Calculated properties

r2SCAN+D4 predicts that S2Br2 (sulfur monobromide) in Aea2 has a net magnetization of 0.0 Bohr magnetons per atom.
HSEsol gives K5NaS3 in Imm2 a net magnetization of 0.0 Bohr magnetons per atom.
DFT (r2SCAN) predicts that KLa2Te2 in P4/nmm has a net magnetization of 0.1 Bohr magnetons per atom.
DFT (r2SCAN) gives VSiN2 in R-3m a net magnetization of 0.0 Bohr magnetons per atom.
DFT (r2SCAN) gives Li2OsF6 in P4_2/mnm a net magnetization of 0.0 Bohr magnetons per atom.
DFT (r2SCAN) gives BaCu3O4 in P4/mmm (remark: the magnetic order is undecided) a net magnetization of 0.0 Bohr magnetons per atom.
DFT (r2SCAN) predicts that CrThSe3 in Pnma has a net magnetization of 0.8 Bohr magnetons per atom.
r2SCAN+U predicts that FeReF7 in Cm has a net magnetization of 0.2 Bohr magnetons per atom.
DFT (PBE) predicts that UOsSn in F-43m has a net magnetization of 0.6 Bohr magnetons per atom.
DFT (r2SCAN) predicts that FeCr2Te4 in C2/m has a net magnetization of 1.4 Bohr magnetons per atom.
r2SCAN+rVV10 gives RbCu2I3 in Pnma a net magnetization of 0.0 Bohr magnetons per atom.
DFT (r2SCAN) gives MoBr3 (molybdenum(III) bromide) in R-3 a net magnetization of 0.0 Bohr magnetons per atom.
hybrid DFT (HSE06) gives AlN in Fm-3m a net magnetization of 0.0 Bohr magnetons per atom.
r2SCAN+rVV10 predicts that KMo3Te3 in P6_3/m has a net magnetization of 0.0 Bohr magnetons per atom.
DFT (r2SCAN) gives ScNiAl4 in Cmcm a net magnetization of 0.0 Bohr magnetons per atom.
r2SCAN+rVV10 gives SrLaTcN4 in Pnma a net magnetization of 0.0 Bohr magnetons per atom.